DFT results

We ran r2SCAN on the (001) surface of AgAl₃ (Pmmn, No. 59) (11.1 Å slab) and found that its E_surf is 1.01 J/m².
When the (010) surface of CCsNSe (Pnma, No. 62) (12.7 Å slab) is calculated with PBEsol, the E_surf is 0.09 J/m².
When Al₂GeS (I4̄2d, No. 122) is calculated with PET-OMat-S (machine-learned potential), the polycrystalline shear modulus in the Voigt-Reuss-Hill approximation is 33.88 GPa, the modulus of elasticity (Hill average) is 85.74 GPa, the elastic stiffness c11 is 89.91 GPa, the elastic stiffness c12 is 49.07 GPa, the elastic stiffness c13 is 43.37 GPa and the elastic stiffness c33 is 96.67 GPa.
We ran BEEF-vdW on Sn at the Al position in AlGa₄Rh (I4/mcm, No. 140) (1-in-4 replacement) (remark: doubtful) and found that its substitution energy is 0.77 eV.
When the (010) surface of Hf2Zr2NbN5 (Imm2) (6.8 Å film) is calculated with PBEsol (remark: doubtful), the density of states within about 0.2 eV of the Fermi energy is 0.376 states/eV per atom.
When neutral interstitial H in Br₆MnRbV (P312, No. 149) (pure-element reservoirs, 27-atom supercell) is calculated with r2SCAN+rVV10 (remark: doubtful: it includes the strain energy of another functional's geometry), the formation energy E_f is 0.38 eV.
When Be₃S₂Te₂Zn (Cmm2, No. 35) is calculated with optPBE-vdW, the atomic volume is 20.1 Å³/atom.
When CrInO₈ScW (P3m1, No. 156) is calculated with PBEsol, the E_onset (α = 10 μm⁻¹) is 2.060 eV, the reflectivity at 589 nm is 25.58 %, the refractive index n (λ = 589 nm) is 2.896, the k at 589 nm is 0.622, the refractive index n (λ = 193 nm) is 1.824 and the k at 193 nm is 1.554.
We ran HSEsol on the (001) surface of TaNi6Cu5 (P2/m) (12.2 Å film) (remark: doubtful: it includes the strain energy of another functional's geometry) and found that its E_surf is 1.80 J/m².
We ran HISS on Rb2Ag2HfS4 (C222) and found that its theoretical largest energy gap near the Fermi level is 3.207 eV and its theoretical energy gap between occupied and unoccupied states is 3.207 eV.
When BeP2 (P41212) is calculated with LDA, the theoretical band gap E_g is 1.25 eV.
When AlCuRhSc (F4̄3m, No. 216) is calculated with PBEsol+DMFT, the maximum long-time d-shell magnetic moment in the paramagnetic phase is 0.058 μ_B, the maximum short-time (τ = 0) d-shell moment is 1.150 μ_B and the mass enhancement factor is 1.036.
We ran SCAN on Cu at the Pd position in Co₂Pd (I4/mmm, No. 139) (Cu doping level: 20%) and found that its density of states within about 0.4 eV of the Fermi energy is 0.737 states/eV per atom, its spin polarisation in the vicinity of the Fermi level is -63.70 %, its M_tot per cell is 19.93 μ_B and its highest spin moment of any atom is 1.933 μ_B.
When a neutral vacancy on the In sublattice (site 1 of 2) in As₂Ga₂InP (P3m1, No. 156) (pure-element reservoirs, 36-atom supercell) is calculated with SCAN+rVV10 (remark: doubtful: it includes the strain energy of another functional's geometry), the formation energy E_f is 2.39 eV.
We ran PBEsol on Co at the Ta position in M'-type GdO₄Ta (1-in-4 replacement) and found that its substitution energy is 9.10 eV.
When Hf₂Ir₅Pt (Pbam, No. 55) is calculated with r2SCAN+SOC, the density of states within about 0.4 eV of the Fermi energy is 0.573 states/eV per atom.
We ran HSE06 on CaPtSi (P2₁3, No. 198) and found that its atomic volume is 21.3 Å³/atom.
We ran HSE06 on the (010) surface of Ga₂PdY₂ (C2/m, No. 12) (4.3 Å slab) and found that its density of states within about 0.2 eV of the Fermi energy is 0.626 states/eV per atom.
When the (001) surface of CaMgS₂ (Cmcm, No. 63) (8.2 Å slab) is calculated with PBEsol, the E_surf is 0.38 J/m².
When a two-dimensional structure of ITeV (P2₁/m, No. 11) (layer count 2) is calculated with HSE06+D3, the theoretical band gap E_g is 1.06 eV.
When a neutral native Sc interstitial in Sc₂Te₃ (C2/m, No. 12) (in the tellurium-rich limit, using a cell of 30 atoms) is calculated with r2SCAN, the formation energy E_f is 2.35 eV.
When the (100) surface of Be₂GeP₄Sn (I4̄, No. 82) (13.2 Å slab) is calculated with HSE06 (remark: doubtful: the cells may differ in a second way, such as a distortion that only some of them made, so their differences needn't come from the stated change), the theoretical band gap E_g is 0.45 eV.
When the (11-20) surface of KClF2 (R-3m) (6.5 Å film) is calculated with r2SCAN+D3(BJ)-ATM, the E_surf is 0.23 J/m².
We ran HISS on the (112̄0) surface of AlHfNiPd (P3̄m1, No. 164) (10.4 Å slab) and found that its work function φ is 4.33 eV.
When a neutral vacancy on the In sublattice in ordered In₀.₅Sc₀.₅N (Pmc2₁, No. 26) (pure-element reservoirs, 32-atom supercell) is calculated with LDA (remark: doubtful: it includes the strain energy of another functional's geometry), the formation energy E_f is 7.16 eV.
We ran DD-r2SCANH on a neutral vacancy on the Tl sublattice in BrF₂GeTl (P1̄, No. 2) (30-atom simulation cell) and found that its theoretical energy gap between occupied and unoccupied states is 2.559 eV, its M_tot per cell is 1 μ_B and its highest spin moment of any atom is 0.285 μ_B.
When the (101) surface of AgCu4 (P4/mmm) (10.6 Å film) is calculated with BEEF-vdW, the density of states within about 0.2 eV of the Fermi energy is 0.304 states/eV per atom.
We ran r2SCAN+rVV10 on Hf at the Bi position in AlBiF₆ (R3̄, No. 148) (1-in-4 replacement) and found that its M_tot per cell is 1 μ_B and its highest spin moment of any atom is 0.076 μ_B.
We ran HSE06 on the (11-20) surface of Al5P3AsSb (R3m) (6.0 Å film) and found that its E_vac − E_VBM is 5.53 eV.
When the (010) surface of In2Ga3AsSb4 (Imm2) (6.6 Å film) is calculated with HISS, the theoretical lowest direct bandgap is 0.672 eV.
When a vanadium substitutional (16-fold site) in Nb (P6₃/mmc, No. 194) (1-in-36 replacement) is calculated with r2SCAN+rVV10+SOC, the density of states within about 0.4 eV of the Fermi energy is 0.819 states/eV per atom.
We ran r2SCAN on a neutral Ba vacancy in Ba2LaFeO6 (Fm-3m) (30-atom cell) (remark: not the ground state) and found that its M_tot per cell is 11 μ_B and its highest spin moment of any atom is 2.506 μ_B.